First-principles data

compound	space group	system	theory	remark	strain energy per atom [meV/atom]
CPb3	P-4m2	+3% biaxial strain in the (001) plane	GGA-PBEsol	doubtful	8.894